{"formula": "bismuth copper oxysulfide (BiCuOS)", "sg": "P4/nmm", "xc": "DFT (PBEsol)", "softest optical mode frequency at q = 0 (negative if unstable) [cm⁻¹]": 52.86}